Simulation summary

TaS2, sheet, double layer, 180° relative rotation, S facing a hollow of the other layer by rSCAN -> electronic density of states near the Fermi level (within about 0.2 eV) 0.721 states/eV per atom